| compound | space group | case | method | remark | result | experimental value |
|---|---|---|---|---|---|---|
| Li2ThBr6 | P-31m | - | MACE-MPA-0+D3(BJ) (machine-learned potential) | - | average volume per atom 29.2 A^3/atom | - |
| LaAu2AgAl2 | P-3m1 | - | AM05 | doubtful: it includes the strain energy of another functional's geometry | E_form -0.57 eV/atom | - |
| TiCoGe | P-62m | +3.6% biaxial strain in the (0001) plane, other dimensions held | DFT-r2SCAN | doubtful; without LO-TO splitting | highest phonon wavenumber at q = 0 (without LO–TO splitting) 279 cm⁻¹ | - |
| NiAl3 | Pmmm | - | MS2 | - | calculated band-gap energy 0.00 eV | NiAl3 (Pnma): band gap 0 eV (metallic, no gap) |
| ZrSnSSe3 | P3m1 | at 1.5 GPa | DD-RSH-CAM+SOC | - | calculated band-gap energy 1.03 eV | - |
| Ti2Rh | I4/mmm | -3.6% biaxial strain in the (001) plane | LAK | doubtful: the average over energy may be far from the value at the Fermi level itself, and can even change the other way | electronic DOS in a window of about ±0.2 eV centered on the Fermi energy 0.454 states/eV per atom | - |
| Ti3Mo2Pt | P4/mmm | at 4 GPa | EAM (force field) | - | frequency of the lowest Γ-point optical mode (negative values denote imaginary frequencies) 95.52 cm⁻¹ | - |
| Ga4NP2As | R3m | - | DFT-r2SCAN | without LO-TO splitting | highest phonon wavenumber at q = 0 (without LO–TO splitting) 593 cm⁻¹ | - |
| galena (lead sulfide) | Fm-3m | +1.5% shear strain between [110] and [001] | rVV10 | - | frequency of the lowest Γ-point optical mode (negative values denote imaginary frequencies) 56.25 cm⁻¹ | - |
| ZnH2CdO2Cl2 | P3m1 | - | DFT (LDA) | - | ε∞ (isotropic average) 3.705; directionally averaged long-wavelength refractive index 1.925; birefringence (ne − no) -0.111; frequency of the lowest Γ-point optical mode (negative values denote imaginary frequencies) 31.70 cm⁻¹ | - |
| PdMg | R-3m | - | DFT-PBEsol | - | electronic DOS in a window of about ±0.4 eV centered on the Fermi energy 0.378 states/eV per atom; elastic stiffness constant C11 173.2 GPa; elastic stiffness constant C12 82.55 GPa; elastic stiffness constant C13 60.92 GPa; elastic stiffness constant C33 197.1 GPa; elastic stiffness constant C44 20.50 GPa | - |
| Sr2ThAg2S5 | C2/m | - | r2SCAN+D4 | - | average volume per atom 24.0 A^3/atom | - |